## gaseous LaEt2(NH2)⁺, doublet, cation of: amidodiethyllanthanum
ωB97X-D3(BJ) results
highest Hirshfeld spin population on one ethyl ligand: 0.87
Hirshfeld ρ_spin(NH2): 0.01